Compound, Symmetry, Method, "Resistivity times mean free path, ρλ (in the basal plane) [10⁻¹⁶ Ω m²]", "Resistivity times mean free path, ρλ (along c) [10⁻¹⁶ Ω m²]"
rhombohedral GaAl2Ge, R3m, DFT-r2SCAN, 12.81, 14.66